Simulation summary

Al₇InP₅As₃ (space group Cm, #8), point defect Cuᵢ×, 32-atom host supercell, chemical potentials taken from the elemental phases
functional: r²SCAN+D4
remark: doubtful: it includes the strain energy of another functional's geometry
formation energy E_f: 2.2 eV

AgAu₅ (space group P4/mmm, #123), point defect V_Au× (site 2 of 3), 24-atom host supercell, Ag-rich regime
functional: r²SCAN-L
remark: doubtful: it includes the strain energy of another functional's geometry
formation energy E_f: 0.2 eV

Mo₂S₂SeTe (space group P3m1, #156), point defect Se_Mo× (next to 3 S and 3 Te), 24-atom host supercell, chemical potentials taken from the elemental phases
functional: r²SCAN+D3(BJ)
formation energy E_f: 4.9 eV

Al₅Ge (space group Cmmm, #65), point defect Ge_Al× (site 3 of 3), 36-atom host supercell, Al-rich regime
functional: LDA
remark: doubtful: it includes the strain energy of another functional's geometry
formation energy E_f: 0.0 eV

PtRhSr₆ (space group P3̄1c, #163), point defect V_Pt×, 32-atom host supercell, chemical potentials taken from the elemental phases
functional: r²SCAN
formation energy E_f: 2.0 eV

Pt₈LaSr₃ (space group Cm, #8), point defect V_Pt× (site 1 of 4), 36-atom host supercell, chemical potentials taken from the elemental phases
functional: HSE
remark: doubtful: it includes the strain energy of another functional's geometry
formation energy E_f: 2.3 eV

MoTa₃ (space group P1̄, #2), point defect Ta_Mo×, 32-atom host supercell, Ta-rich regime
functional: GGA-PBEsol
formation energy E_f: 0.0 eV

Cu₂AgAu (space group P4/mmm, #123), point defect V_Au×, 32-atom host supercell, chemical potentials taken from the elemental phases
functional: r²SCAN
formation energy E_f: 1.5 eV

Ti₂CF₂, point defect V_C× in a sheet, 45-atom host supercell, chemical potentials taken from the elemental phases
functional: HSE
remark: doubtful: it includes the strain energy of another functional's geometry
formation energy E_f: 3.4 eV

MgPt6Pd (space group Fm-3m), neutral Pd vacancy, 32-atom cell, from the pure elements
functional: GGA-PBEsol
remark: doubtful
formation energy E_f: 1.8 eV

Hg3SSeTe (space group Imm2), neutral Hg vacancy (next to 2 S and 2 Se), 30-atom cell, from the pure elements
functional: HSE
remark: doubtful: it includes the strain energy of another functional's geometry
formation energy E_f: 2.6 eV

La2Ir4GeAs3 (space group P-4m2), neutral La vacancy, 30-atom cell, from the pure elements
functional: HSE
remark: doubtful: it includes the strain energy of another functional's geometry
formation energy E_f: 5.2 eV

ZnCaBaSb₂ (space group Cmc2₁, #36), point defect V_Zn×, 30-atom host supercell, chemical potentials taken from the elemental phases
functional: r²SCAN+SOC
remark: doubtful: it includes the strain energy of another functional's geometry
formation energy E_f: 1.6 eV

Ga₆InSb₇ (space group P1, #1), point defect V_Sb× (site 3 of 7), 28-atom host supercell, chemical potentials taken from the elemental phases
functional: PET-OMAD-S+D3(BJ) (machine-learned potential)
formation energy E_f: 2.7 eV

Ge₅Se₆ (space group C2/m, #12), point defect V_Ge× (site 3 of 3), 33-atom host supercell, Ge-rich regime
functional: HSE
remark: doubtful: it includes the strain energy of another functional's geometry
formation energy E_f: 0.4 eV

Cu₇Co (space group I4/mmm, #139), point defect Co_Cu× (site 3 of 3), 32-atom host supercell, Cu-rich regime
functional: MACE-MPA-0 (machine-learned potential)
formation energy E_f: -0.4 eV

ZnSnO₃ (zinc metastannate) (space group R32, #155), point defect Fᵢ×, 40-atom host supercell, chemical potentials taken from the elemental phases
functional: SevenNet-l3i5 (machine-learned potential)
formation energy E_f: 0.2 eV

Zr3MoRh2 (space group P4/mmm), neutral Rh vacancy, 24-atom cell, from the pure elements
functional: HSE
remark: doubtful: it includes the strain energy of another functional's geometry
formation energy E_f: 3.1 eV

ZrSc₃O (space group Cm, #8), point defect V_Sc× (site 2 of 4), 30-atom host supercell, chemical potentials taken from the elemental phases
functional: GGA-PBEsol
formation energy E_f: 2.2 eV

Al₂Ti₅C₂N (space group R3̄m, #166), point defect V_Al×, 40-atom host supercell, chemical potentials taken from the elemental phases
functional: r²SCAN+D3(BJ)-ATM
formation energy E_f: 3.3 eV

Ga₃In₅TeSe₇ (space group Pm, #6), point defect V_Se× (site 3 of 7), 32-atom host supercell, chemical potentials taken from the elemental phases
functional: HSE06+D3(BJ)
remark: doubtful: it includes the strain energy of another functional's geometry
formation energy E_f: 2.9 eV

SrI4 (space group P-1), neutral Sr vacancy, 30-atom cell, Sr-rich
functional: GGA-PBEsol
formation energy E_f: 6.5 eV

La3Se2S (space group P-3m1), neutral Se-on-S antisite, 24-atom cell, from the pure elements
functional: r²SCAN
formation energy E_f: 0.4 eV

Sn₂Ge₂STe₃ (space group R3m, #160), point defect V_Sn× (3-fold site), 32-atom host supercell, chemical potentials taken from the elemental phases
functional: GGA-PBEsol
remark: doubtful
formation energy E_f: 0.7 eV

A-site-ordered perovskite Cu₃Fe₄YO₁₂, point defect V_Cu×, 40-atom host supercell, chemical potentials taken from the elemental phases
functional: GGA-PBEsol
remark: doubtful
formation energy E_f: 1.3 eV

MoCoP₂ (space group P6₃/mmc, #194), point defect Co_P×, 32-atom host supercell, chemical potentials taken from the elemental phases
functional: GGA-PBEsol
remark: doubtful
formation energy E_f: 3.0 eV

SnAl₅Sr₅ (space group P6̄m2, #187), point defect Bᵢ×, 44-atom host supercell, chemical potentials taken from the elemental phases
functional: r²SCAN+SOC
formation energy E_f: 1.8 eV

Sb₄SSeTe₄ (space group R3m, #160), point defect V_Te× (site 3 of 4), 40-atom host supercell, chemical potentials taken from the elemental phases
functional: LDA
formation energy E_f: 1.7 eV

NiSiP₂ (space group P4̄m2, #115), point defect P_Ni×, 32-atom host supercell, chemical potentials taken from the elemental phases
functional: r²SCAN
formation energy E_f: 1.0 eV

Pd₂Se₃ (space group R3̄c, #167), point defect Pd_Se×, 30-atom host supercell, Se-rich regime
functional: r²SCAN
remark: doubtful: it includes the strain energy of another functional's geometry
formation energy E_f: 1.8 eV

Ga₂In₂Se₃Te (space group Cm, #8), point defect Se_Te×, 48-atom host supercell, chemical potentials taken from the elemental phases
functional: rev-vdW-DF2
remark: doubtful: it includes the strain energy of another functional's geometry
formation energy E_f: -0.5 eV

SnIn₂Au₆ (space group C2/m, #12), point defect V_Au× (next to 5 Au, 4 In and 1 Sn), 27-atom host supercell, chemical potentials taken from the elemental phases
functional: PET-OMat-S (machine-learned potential)
formation energy E_f: 0.2 eV